Computed values

Calculations on the reaction O-H* + SiH2(NEt2)2 → O-SiH2(NEt2)* + HNEt2 (first ligand exchange) on chlorinated α-Al2O3(0001), with 5.1 terminal Cl and 5.1 bridging OH per nm² (1.37 nm² cell) with r²SCAN+rVV10 yield a bond distance of the new Si-O bond in the product state of 1.73 Å. With r²SCAN+rVV10, we obtain for the etch step (*O)2Si(OH)2 + H2O(g) + H2O(g) → (*O)Si(OH)3 + *OH + H2O(g) (H2O breaking the Si-O back bond, with a second H2O as the proton's relay; once the site has reacted with 1 H2O) on α-cristobalite SiO2(101) with 4.9 NH2 per nm² (1.63 nm² cell) (remark: the surface is metastable, as it has a lower form) a product Si-O bond length (new bond) of 1.65 Å and a product O-H bond length (new bond) of 0.96 Å.